Calculated properties

According to rev-vdW-DF2, SrMgH4 (Cmc21) has a calculated E_gap of 2.7 eV.